Computed values

Crystal & Symmetry & Functional & Result \\
\hline
Ca$_{2}$Ge$_{4}$PtRh$_{3}$ & P$\bar{4}$m2, no. 115 & r2SCAN & Drude plasma energy ħΩ_p 4.04 eV; square root of the mean-square Fermi velocity 4.32 ×10⁵ m/s; bulk resistivity × electron mean free path 14.3 ×10⁻¹⁶ Ω m²; ω$_{p}$,min 2.94 eV; largest principal value of ω$_{p}$ 4.49 eV; best-axis ρλ 11.9 ×10⁻¹⁶ Ω m² \\
ordered Hf$_{0.5}$Zr$_{0.5}$AuGe$_{2}$ & P4mm, no. 99 & r2SCAN & Drude plasma energy ħΩ_p 4.54 eV; square root of the mean-square Fermi velocity 6.11 ×10⁵ m/s; bulk resistivity × electron mean free path 15.4 ×10⁻¹⁶ Ω m²; ω$_{p}$,min 4.08 eV; largest principal value of ω$_{p}$ 4.76 eV; best-axis ρλ 14.5 ×10⁻¹⁶ Ω m² \\
Ba3LaTa2O9 & P-3m1 & r2SCAN & Drude plasma energy ħΩ_p 2.62 eV; square root of the mean-square Fermi velocity 4.01 ×10⁵ m/s; bulk resistivity × electron mean free path 29.2 ×10⁻¹⁶ Ω m²; ω$_{p}$,min 2.47 eV; largest principal value of ω$_{p}$ 2.69 eV; best-axis ρλ 28.4 ×10⁻¹⁶ Ω m² \\
NiPdSi$_{2}$Y & I$\bar{4}$m2, no. 119 & r2SCAN & Drude plasma energy ħΩ_p 5.23 eV; square root of the mean-square Fermi velocity 5.56 ×10⁵ m/s; bulk resistivity × electron mean free path 10.5 ×10⁻¹⁶ Ω m²; ω$_{p}$,min 4.51 eV; largest principal value of ω$_{p}$ 6.43 eV; best-axis ρλ 7.37 ×10⁻¹⁶ Ω m² \\
Ca3Ag2Ge2 & Pbcm & r2SCAN & Drude plasma energy ħΩ_p 1.08 eV; square root of the mean-square Fermi velocity 2.66 ×10⁵ m/s; bulk resistivity × electron mean free path 118 ×10⁻¹⁶ Ω m²; ω$_{p}$,min 0.79 eV; largest principal value of ω$_{p}$ 1.24 eV; best-axis ρλ 90.4 ×10⁻¹⁶ Ω m² \\
GaScY & P$\bar{6}$2m, no. 189 & r2SCAN & Drude plasma energy ħΩ_p 2.17 eV; square root of the mean-square Fermi velocity 2.88 ×10⁵ m/s; bulk resistivity × electron mean free path 32.5 ×10⁻¹⁶ Ω m²; ω$_{p}$,min 1.76 eV; largest principal value of ω$_{p}$ 2.81 eV; best-axis ρλ 18.6 ×10⁻¹⁶ Ω m² \\
FeNi$_{2}$P & Pnma, no. 62 & r2SCAN & Drude plasma energy ħΩ_p 2.85 eV; square root of the mean-square Fermi velocity 3.03 ×10⁵ m/s; bulk resistivity × electron mean free path 21.4 ×10⁻¹⁶ Ω m²; ω$_{p}$,min 2.32 eV; largest principal value of ω$_{p}$ 3.40 eV; best-axis ρλ 15.7 ×10⁻¹⁶ Ω m² \\
La3IrGa3Si2 & P-62m & r2SCAN & Drude plasma energy ħΩ_p 2.62 eV; square root of the mean-square Fermi velocity 4.62 ×10⁵ m/s; bulk resistivity × electron mean free path 34.0 ×10⁻¹⁶ Ω m²; ω$_{p}$,min 2.29 eV; largest principal value of ω$_{p}$ 3.16 eV; best-axis ρλ 21.3 ×10⁻¹⁶ Ω m² \\
NbSe$_{4}$Ti & P2/m, no. 10 & r2SCAN+rVV10 & Drude plasma energy ħΩ_p 3.36 eV; square root of the mean-square Fermi velocity 4.79 ×10⁵ m/s; bulk resistivity × electron mean free path 21.3 ×10⁻¹⁶ Ω m²; ω$_{p}$,min 1.23 eV; largest principal value of ω$_{p}$ 4.18 eV; best-axis ρλ 13.8 ×10⁻¹⁶ Ω m² \\
Cs3CrCl7 & P21/c & r2SCAN+U+rVV10 & Drude plasma energy ħΩ_p 0.28 eV; square root of the mean-square Fermi velocity 0.49 ×10⁵ m/s; bulk resistivity × electron mean free path 346 ×10⁻¹⁶ Ω m²; ω$_{p}$,min 0.21 eV; largest principal value of ω$_{p}$ 0.35 eV; best-axis ρλ 239 ×10⁻¹⁶ Ω m² \\
EuNaTl$_{2}$ & Fm$\bar{3}$m, no. 225 & r2SCAN & Drude plasma energy ħΩ_p 4.19 eV; square root of the mean-square Fermi velocity 5.95 ×10⁵ m/s; bulk resistivity × electron mean free path 17.8 ×10⁻¹⁶ Ω m² \\
Ga$_{4}$In$_{5}$Sn$_{2}$ & C2/m, no. 12 & r2SCAN & Drude plasma energy ħΩ_p 6.15 eV; square root of the mean-square Fermi velocity 9.59 ×10⁵ m/s; bulk resistivity × electron mean free path 13.5 ×10⁻¹⁶ Ω m²; ω$_{p}$,min 4.71 eV; largest principal value of ω$_{p}$ 6.81 eV; best-axis ρλ 11.1 ×10⁻¹⁶ Ω m² \\